DFT results

1. the reaction CH3CH2CH2* → CH3CH2CH* + H* on Ir(100): optB88-vdW//rev-vdW-DF2 (remark: the same calculation in rev-vdW-DF2 missed its lab check) activation barrier from the adsorbed reactant 0.16 eV
2. the reaction Ni(tmeda)Cl2* → NiCl2* + tmeda* on Al-terminated NiAl(100), tmeda: tetramethylethylenediamine: rev-vdW-DF2 (remark: this method missed its lab check; the barrier may be far too high, as the path may not begin at the reactant's lowest pose; it probably has a faster way to split; only an estimate, as no saddle converged) activation barrier from the adsorbed reactant 1.12 eV, energy of the transition state relative to the gas-phase reactant -4.08 eV
3. bond scission in adsorbed SiI₂CH₃ yielding SiICH₃* + I* on the Si/Ti-terminated (131) plane of the C54 polymorph of TiSi₂ (Miller indices for a < b < c): rev-vdW-DF2 (remark: this method missed its lab check) activation barrier from the adsorbed reactant 0.02 eV
4. elementary step Al(CH₃)₂BrCl* → Al(CH₃)BrCl* + CH₃* on the Al-terminated D0₂₃-ZrAl₃(110) slab: r2SCAN+rVV10//rev-vdW-DF2 (remark: the same calculation in rev-vdW-DF2 missed its lab check) activation barrier from the adsorbed reactant 1.17 eV
5. reaction SiI* → I* + Si* on Si/Ti-terminated Ti5Si3(0001): r2SCAN+rVV10//rev-vdW-DF2 (remark: the same calculation in rev-vdW-DF2 missed its lab check; run without spin, with rev-vdW-DF2's change with spin added; the program warned about an electronic state; the saddle is mainly another motion than the bond's breaking) activation barrier from the adsorbed reactant 0.61 eV
6. CoH(PF₃)₄* dissociation to Co(PF₃)₄* and H* on the Co/Si-terminated CoSi(100) surface at a preadsorbed N(CH₃)₂ coverage of 2.6 nm⁻², 1.56 nm² cell: RPBE//rev-vdW-DF2 (remark: it may split as it lands; the reactant is unbound in this method, so this means little) activation barrier from the adsorbed reactant 1.42 eV
7. reaction H2* → 2 H* on Ni-terminated δ-Ni2Si(100) (axes b < a < c) precovered with 13.4 Si per nm², 1.05 nm² cell: RPBE//rev-vdW-DF2 activation barrier from the adsorbed reactant 0.82 eV, energy of the transition state relative to the gas-phase reactant 0.85 eV
8. reaction Al(C2H5)2(EtCp)* → Al(C2H5)2* + (EtCp)* on Al-terminated Ni2Al3(10-11): rev-vdW-DF2 (remark: this method missed its lab check; an adsorbate's ring lies on the surface, and has nearly left its metal) activation barrier from the adsorbed reactant 0.00 eV
9. Al(CH₃)₂Cl(a) → Al(CH₃)Cl(a) + CH₃(a) on Al-terminated Al₃Ta(110) with 3.6 adsorbed N(CH₃)₂ per nm², 1.4 nm² cell: rev-vdW-DF2 (remark: this method missed its lab check on clean surfaces' barriers; the layer rearranges into a higher form than its reference, and a lower one may exist) activation barrier from the adsorbed reactant 0.61 eV, energy of the transition state relative to the gas-phase reactant -0.08 eV
10. the reaction Rh(EtCp)(chd)* → Rh(cyclo[C(CHCH3)CHCHCHCH])(chd)* + H* on Rh(211) precovered with 7.9 O per nm², 1.78 nm² cell, chd: 1,3-cyclohexadiene: RPBE//rev-vdW-DF2 (remark: the layer rearranges into a higher form than its reference, and a lower one may exist; an adsorbate's ring lies on the surface, and has nearly left its metal; the reactant is unbound in this method, so this means little) activation barrier from the adsorbed reactant 0.95 eV
11. SiH₄* → SiH₃* + H* on Ru/Si-terminated CsCl-type RuSi(110) with 13.4 O/nm² preadsorbed, 0.97 nm² cell: r2SCAN+rVV10//rev-vdW-DF2 (remark: the same calculation in rev-vdW-DF2 missed its lab check on clean surfaces' barriers; the surface itself rearranges; the layer rearranges into a lower form than its reference; it may split as it lands; the layer has a lower arrangement that the search missed; counts from the reactant's rearranged layer; the top may be too high, as its layer is in a higher form than the reactant's; may include a further rebuilding of the surface; DFT didn't follow the whole path; an earlier saddle may be higher) activation barrier from the adsorbed reactant 0.30 eV
12. reaction Ti(CH3)2Cp2* → Ti(CH3)2(Cp)* + (Cp)* on N/Ti-terminated TiN(100): rev-vdW-DF2 (remark: this method missed its lab check; DFT didn't follow the whole path) activation barrier from the adsorbed reactant 1.24 eV, energy of the transition state relative to the gas-phase reactant 0.37 eV
13. the reaction CH3N(CH2)CH2* → CH3N(CH)CH2* + H* on Pt(111): rev-vdW-DF2 (remark: this method missed its lab check) activation barrier from the adsorbed reactant 0.85 eV
14. *MoOF₄ → *MoOF₃ + *F on Mo(110) predosed with zinc to 14.3 atoms nm⁻², 1.12 nm² cell: r2SCAN+rVV10//rev-vdW-DF2 (remark: the same calculation in rev-vdW-DF2 missed its lab check on clean surfaces' barriers; DFT didn't follow the whole path) activation barrier from the adsorbed reactant 0.89 eV, energy of the transition state relative to the gas-phase reactant -1.06 eV
15. the reaction AlHI2* → AlHI* + I* on Al/Cu-terminated η2-CuAl(001) (axes b < c < a): rev-vdW-DF2 (remark: this method missed its lab check) activation barrier from the adsorbed reactant 0.12 eV, energy of the transition state relative to the gas-phase reactant -2.18 eV
16. reaction Al(CH3)2Cl* → Al(CH3)2* + Cl* on Al-terminated γ-TiAl(110) precovered with 8.8 CH3 per nm², 1.37 nm² cell: r2SCAN+rVV10//rev-vdW-DF2 (remark: the same calculation in rev-vdW-DF2 missed its lab check on clean surfaces' barriers; the surface itself rearranges; the layer rearranges into a lower form than its reference; an adsorbed state may be short-lived; the layer has a lower arrangement that the search missed; the barrier may be too high, as the path starts above the reactants' lowest state; the saddle has no imaginary mode on a rigid slab; counts from the reactant's rearranged layer; the top may be too high, as its layer is in a higher form than the reactant's; the search may have missed a lower arrangement of the layer; may include a further rebuilding of the surface; the layer is metastable; the slab's lower magnetic state isn't used) activation barrier from the adsorbed reactant 1.25 eV
17. the reaction SiCl2CH3* → CH3* + SiCl2* on Co/Si-terminated CoSi2(110): r2SCAN+rVV10//rev-vdW-DF2 (remark: the same calculation in rev-vdW-DF2 missed its lab check) activation barrier from the adsorbed reactant 0.95 eV
18. reaction Ru(acac)2(CO)₂* → Ru(acac)2(CO)* + CO* on Ru(101̄5) precovered with 5.9 Si per nm², 1.69 nm² cell, acac: acetylacetonate: optB88-vdW//rev-vdW-DF2 (remark: the same calculation in rev-vdW-DF2 missed its lab check on clean surfaces' barriers) activation barrier from the adsorbed reactant 0.00 eV, energy of the transition state relative to the gas-phase reactant -1.96 eV
19. CH₂CCHCHCHCHCC(ads) → CCHCHCHCHCC(ads) + CH₂(ads) on Al/Cu-terminated θ CuAl₂(101): RPBE//rev-vdW-DF2 (remark: a much lower path may exist) activation barrier from the adsorbed reactant 1.15 eV
20. the reaction RuCp2* → Ru(cyclo[CCHCHCHCH])(Cp)* + H* on Al-terminated RuAl(100) precovered with 3.1 CH3CH(CH2)CH3 per nm², 1.61 nm² cell: RPBE//rev-vdW-DF2 (remark: the saddle has no imaginary mode on a rigid slab; the reactant is unbound in this method, so this means little) activation barrier from the adsorbed reactant 1.95 eV
21. SiH₄(ads) → SiH₃(ads) + H(ads) on WSi₂(112) (tetragonal, Si termination, W precoverage 18.5 nm⁻²), 1.24 nm² cell: r2SCAN+rVV10//rev-vdW-DF2 (remark: the same calculation in rev-vdW-DF2 missed its lab check on clean surfaces' barriers; an adsorbed state may be short-lived; it may split as it lands; the surface itself rearranges; the layer rearranges into a higher form than its reference, and a lower one may exist; the layer is metastable; only an estimate, as no saddle converged) activation barrier from the adsorbed reactant 0.38 eV
22. the reaction CH3C(CH2)CH3* → CH3C(CH)CH3* + H* on Si-terminated Mo5Si3(110): RPBE//rev-vdW-DF2 activation barrier from the adsorbed reactant 0.92 eV, energy of the transition state relative to the gas-phase reactant 0.46 eV
23. the reaction SiBr3CH3* → SiBr3* + CH3* on Si-terminated ZrSi2(021) (axes c < a < b): RPBE//rev-vdW-DF2 (remark: only an estimate, as no saddle converged; further bonds break past the saddle; the reactant is unbound in this method, so this means little) activation barrier from the adsorbed reactant 1.75 eV
24. the reaction SiBrI2* → SiI2* + Br* on Sc/Si-terminated ScSi(010) (axes c < a < b): r2SCAN+rVV10//rev-vdW-DF2 (remark: the same calculation in rev-vdW-DF2 missed its lab check; the saddle is mainly another motion than the bond's breaking; a reactant or product has no intact minimum; further bonds break past the saddle) activation barrier from the adsorbed reactant 0.01 eV